Te2O3F3 (space group No. 148) by r2SCAN+rVV10 shifted to the HSE06 gap → zero-frequency electronic refractive index 1.87, ion-clamped dielectric constant 3.50, refractive index at 589 nm 1.92, long-wavelength refractive-index anisotropy 0.109, birefringence value (Δn) at λ = 589 nm 0.131, V-number 22